Crystal & Symmetry & Functional & Lowest zone-centre optic mode frequency (negative when imaginary) [cm^-1] & Mean phonon thermal conductivity κph at a temperature of 300 K [W/(m K)] & Isotopically pure lattice thermal conductivity κ_pure at room temperature, averaged over x, y and z [W/(m K)] \\
\hline
GeSi3O8 & C2/m & DFT (r2SCAN) & 215.4 & 43.63 & 45.42 \\